Calculated properties

Crystal & Space group & Functional & Result \\
\hline
K3 O6 Rb2 Tc1 & C2/m & DFT (r2SCAN) & enthalpy of formation -1.7 eV atom⁻¹ \\
Al1 Hf1 Ir1 Pd1 & F$\bar{4}$3m & DFT (r2SCAN) & R at λ = 450 nm 33 %; R at λ = 550 nm 37 %; R at λ = 633 nm 46 %; R at λ = 650 nm 45 % \\
S4 Sc2 Sr1 & Pnma & DFT (r2SCAN) & band gap E$_{g}$ neglecting spin-orbit coupling (r2SCAN) 1.72 eV \\
Ba1 Pd3 Sb2 & C2/m & DFT (r2SCAN) & interband ε$_{2}$ at 3 eV 8.4; interband ε$_{2}$ at 5 eV 6.1 \\